| compound | space group | system | theory | result | expt. |
|---|---|---|---|---|---|
| hexagonal La3Sn | #194 | - | r²SCAN | calculated density 6.88 g/cc; signed distance to the hull of all other phases (positive above) 18 meV atom⁻¹; cohesive energy of the solid 4.29 eV/atom; Fermi-level density of states 1.18 per eV per atom | - |
| tetragonal MgWAg2 | #129 | - | r²SCAN | calculated density 10.23 g/cc; signed distance to the hull of all other phases (positive above) 55 meV atom⁻¹ | - |
| CaCu | P21/m | no spin | r²SCAN | calculated density 3.50 g/cc; cohesive energy of the solid 3.08 eV/atom; Fermi-level density of states 0.517 per eV per atom | CaCu (α, Pnma): density = 3.52 g/cm³ (X-ray diffraction) |
| orthorhombic Sr4ZnO5 | #29 | nonmagnetic calculation | r²SCAN | calculated density 5.10 g/cc; cohesive energy of the solid 4.98 eV/atom | - |
| monoclinic Ir2O3F | #4 | - | r²SCAN | calculated density 11.25 g/cc; signed distance to the hull of all other phases (positive above) 134 meV atom⁻¹; cohesive energy of the solid 4.86 eV/atom; Fermi-level density of states 0.35 per eV per atom | - |
| tetragonal VGa | #123 | nonmagnetic calculation | r²SCAN | calculated density 7.30 g/cc; cohesive energy of the solid 4.01 eV/atom; Fermi-level density of states 0.685 per eV per atom | - |
| orthorhombic Bi2Fe2O7 | #46 | - | r²SCAN | calculated density 7.87 g/cc; signed distance to the hull of all other phases (positive above) 36 meV atom⁻¹; cohesive energy of the solid 4.41 eV/atom | - |
| Sc2IrO5 | P1 | - | r²SCAN | calculated density 6.57 g/cc; signed distance to the hull of all other phases (positive above) 101 meV atom⁻¹; cohesive energy of the solid 6.34 eV/atom; Fermi-level density of states 0.15 per eV per atom | - |
| orthorhombic LaCmAu2 | #57 | - | r²SCAN | calculated density 12.26 g/cc; signed distance to the hull of all other phases (positive above) 5 meV atom⁻¹; cohesive energy of the solid 4.50 eV/atom; Fermi-level density of states 0.58 per eV per atom | - |
| Mn4Cu | I4/mmm | - | r²SCAN | calculated density 6.74 g/cc; signed distance to the hull of all other phases (positive above) 19 meV atom⁻¹; cohesive energy of the solid 3.41 eV/atom; Fermi-level density of states 0.54 per eV per atom | - |
| rhombohedral AuBO2 | #167 | - | r²SCAN | calculated density 6.90 g/cc; signed distance to the hull of all other phases (positive above) 170 meV atom⁻¹; cohesive energy of the solid 5.27 eV/atom | - |
| Ta2Mn3Fe | Cmcm | - | r²SCAN | calculated density 11.88 g/cc; cohesive energy of the solid 5.12 eV/atom; Fermi-level density of states 0.73 per eV per atom | - |
| monoclinic BiVO4 (bismuth vanadium tetraoxide) | #14 | - | r²SCAN | calculated density 5.84 g/cc; signed distance to the hull of all other phases (positive above) 51 meV atom⁻¹; cohesive energy of the solid 5.12 eV/atom | BiVO4 (pucherite, Pbcn): density = 6.57 g/cm³ (calculated from X-ray cell) |
| orthorhombic CuTiO2 | #25 | - | r²SCAN+U | calculated density 5.03 g/cc; signed distance to the hull of all other phases (positive above) 183 meV atom⁻¹; Fermi-level density of states 0.11 per eV per atom | - |
| Pd7In5 | P-1 | - | r²SCAN | calculated density 10.73 g/cc; cohesive energy of the solid 3.95 eV/atom; Fermi-level density of states 0.361 per eV per atom | - |
| trigonal CuSbTeSe | #156 | - | r²SCAN+rVV10 | calculated density 6.33 g/cc; signed distance to the hull of all other phases (positive above) 46 meV atom⁻¹; cohesive energy of the solid 3.17 eV/atom | - |